{"formula": "amorphous InGaZnO₄", "case": "In atom (bonded to 5 O; 2.72 Å from the defect) at interstitial H (charge -1; as H on metal; nearest metals Zn at 1.6 Å, Zn at 1.8 Å, In at 2.7 Å, In at 2.7 Å and Zn at 3.2 Å)", "xc": "DFT (r2SCAN)", "remark": "such values missed their lab check, which had only other elements; a learned potential made the glass; usually not the lowest form at this charge; includes a lasting rearrangement of the glass", "QCC C_Q for In-115 [MHz]": -191, "η (EFG)": 0.65}